{"formula": "indium gallium aluminum phosphide In2Ga2AlP5", "sg": "Imm2", "case": "(010) surface plane, 6.0 Å film", "xc": "DFT (LDA)", "remark": "doubtful: it includes the strain energy of another functional's geometry", "E_surf [J/m2]": 0.96}
{"formula": "LaYO3 (lanthanum yttrium oxide)", "sg": "P-3m1", "case": "(11-20) surface plane, 3.8 Å film", "xc": "DFT-r2SCAN", "E_surf [J/m2]": 1.08}
{"formula": "(11-20) WZ aluminum arsenide surface", "case": "12.1 Å film", "xc": "MS2", "remark": "doubtful: it includes the strain energy of another functional's geometry", "E_surf [J/m2]": 0.81}
{"formula": "δ′-NbN", "sg": "P63/mmc", "case": "(11-20) surface, 4.5 Å film", "xc": "DFT-PBE", "E_surf [J/m2]": 2.46}